Formula  Space group  Case  measured  Method  Valence band maximum below the vacuum level [eV]
ZnSnSb2  I-42d  (110) surface  -  r2SCAN+rVV10  4.69
zinc-blende GaAs  F-43m  (110) surface  ionisation energy = 5.56 eV (single crystal, (110) face, cleaved surface, photoelectric yield)  r2SCAN meta-GGA  5.15
chalcopyrite BeGeP<sub>2</sub>(110) surface  -  -  -  r2SCAN+rVV10  5.64
BaCaMoF7  P21/c  (12-1) surface  -  r2SCAN+U  5.83
GdAlF<sub>6</sub>(100) surface  Fm-3m  -  -  r2SCAN meta-GGA  9.82
KBi(CO3)2  C2/c  (001) surface  -  r2SCAN meta-GGA  6.81
Mg<sub>2</sub>InSbN<sub>4</sub>(010) surface  Pmn2<sub>1</sub>  -  -  r2SCAN+rVV10  5.15
C<sub>6</sub>O<sub>10</sub>N<sub>10</sub>F<sub>2</sub>(10-2) surface  P2<sub>1</sub>/c  -  -  r2SCAN+rVV10  8.09
ZnBeTe<sub>2</sub>(112) surface  P-4m2  -  -  r2SCAN+rVV10  5.45
Ba<sub>2</sub>MgAsP(130) surface  Cmc2<sub>1</sub>  -  -  r2SCAN meta-GGA  3.17
LiCd<sub>2</sub>InTe<sub>4</sub>(102) surface  I-42m  -  -  r2SCAN+rVV10  5.58
CaMgS<sub>2</sub>(10-14) surface  R-3m  -  -  r2SCAN+rVV10  5.29
BaLaCuSe<sub>3</sub>(101) surface  Pnma  -  -  r2SCAN+rVV10  4.83
germanium (Ge)  -  (100) facet  Ge (Fd-3m): ionisation energy = 4.8 eV (vacuum-cleaved surface)  r2SCAN+rVV10  4.78
sodium carbodiimide (Na<sub>2</sub>CN<sub>2</sub>)  C2/m  (010) facet  -  r2SCAN+rVV10  4.61
Ca<sub>5</sub>Ta<sub>4</sub>O<sub>15</sub>(0001) surface  P-3c1  -  -  r2SCAN meta-GGA  5.66
AuSbTe(110) surface  C2/c  -  -  r2SCAN+rVV10  4.88
HfSnO<sub>4</sub>(100) surface  Cmmm  -  -  r2SCAN meta-GGA  7.65
α-aluminium orthophosphate(01-12) surface  -  -  -  r2SCAN+rVV10  8.27
Sr24Hf5SbO36  P-3  (11-20) surface  -  r2SCAN meta-GGA  1.91
IrPSe(100) surface  P2<sub>1</sub>3  -  -  r2SCAN meta-GGA  5.26
strontium tellurate (SrTeO<sub>4</sub>)  P2<sub>1</sub>/c  (100) facet  -  r2SCAN+rVV10  6.03
orthorhombic-I hafnium(IV) oxide(121) surface  Pbca  -  -  r2SCAN meta-GGA  7.05
AgAlSi<sub>3</sub>O<sub>8</sub>(100) surface  P-1  -  -  r2SCAN meta-GGA  6.48